[HSE06] interstitial hydrogen near the interface between HfO2 and Si(001), 0.1 Å into the amorphous HfO2 from interface 2, the lower (001) face of Si against HfO2, bonded to 2 Si at charge +1, bonded to 1 Si at charge -1 (remark: one site in one model): net spin moment, q = -1 = 0.00 μ_B, length of the shortest bond formed by the H atom, with Si, charge state -1 = 1.494 Å, IAO atomic charge of H for the defect in charge state -1 = -0.09 e
[optB88-vdW//rev-vdW-DF2] dissociation of adsorbed SiClF3 into adsorbed SiF3 and Cl on F-covered, Si-terminated tetragonal WSi2(112) (9.6 F nm⁻²), in-plane cell area 1.24 nm² (remark: not checked against measurements; the surface itself rearranges; the layer rearranges into a higher form than its reference, and a lower one may exist; an adsorbed state may be short-lived; may include a further rebuilding of the surface): ΔrE for separately adsorbed species = 0.27 eV